Computed values

wurtzite GaN (P63mc), Cd on Ga's site next to P on N's site, charge 0, spin 1/2, about Cs symmetry, nucleus: Ga with 3 N at 1.92 to 1.93 Å and 1 P at 2.23 Å, 2.23 Å from the atom with the most spin / HSE06 hybrid DFT / ⁶⁹Ga quadrupolar coupling constant CQ: 14.0 MHz / EFG asymmetry parameter η: 0.48 / net unpaired spin inside the atomic Voronoi polyhedron: 0.005 electrons / Ns↑ − Ns↓ in the atom's PAW sphere: -0.003 electrons / atomic p spin population ρp (PAW sphere): -0.004 electrons / Nd↑ − Nd↓ in the atom's PAW sphere: 0.006 electrons
β-Ga2O3 (C2/m), complex formed by lithium in an interstitial position and substitutional zinc on the gallium site, charge +1, spin 1/2, on the Ga site with 4 O at a mean 1.84 Å, about C1 symmetry, nucleus: Ga with 6 O at 1.92 to 2.08 Å, 2.01 Å from the atom with the most spin / PBEsol on HSE06 geometries / ⁶⁹Ga quadrupolar coupling constant CQ: 11.3 MHz / net unpaired spin inside the atomic Voronoi polyhedron: -0.004 electrons